[r2SCAN+rVV10] K3AcBi2S6 (space group C2/m): mean phonon frequency ⟨ω⟩ for K atoms = 122 cm^-1, mean phonon frequency ⟨ω⟩ for Bi atoms = 74 cm^-1, mean phonon frequency ⟨ω⟩ for Ac atoms = 83 cm^-1, mean phonon frequency ⟨ω⟩ for S atoms = 191 cm^-1